Compound & Symmetry & Functional & Magnetic moment per atom [μ_B/atom] \\
\hline
AgCuCdSiSe4 & I-4 & r2SCAN & 0.0 \\
RbKAgO(NO3) & P-1 & r2SCAN & 0.0 \\